Simulation summary

Ibam SiS2(010) on F-43m GaAs(100)
functional: r²SCAN+rVV10
work of separation: 0.309 J/m²
shortest distance across: 3.08 Å
interface dipole: -0.673 eV

film of hexagonal Co (0001) on Al<sub>5</sub>C<sub>3</sub>N (0001)
functional: r²SCAN+rVV10
remark: this method failed a lab check: work of separation
work of separation: 1.75 J/m²